Calculated properties

ωB97M-V//r2SCAN+rVV10 predicts that 1,3-dimethylimidazol-2-ylidene adsorbed on amorphous HfO2 with 6.7 OH per nm² (undissociated, 0.84 molecules/nm²) (remark: not checked against measurements; one small patch, and a learned potential made the glass) has an adsorption energy (negative if bound) of -1.79 eV. r2SCAN+rVV10 predicts that wurtzite GaN containing 4.17 at.% indium relative to total cations (stress-free, Ga₄₆In₂N₄₈ SQS supercell, one configuration) has a ρ of 6.203 g cm⁻³, an effective polar phonon frequency for E ⊥ c of 552 1/cm and an effective frequency of polar phonons polarised along c of 529 1/cm.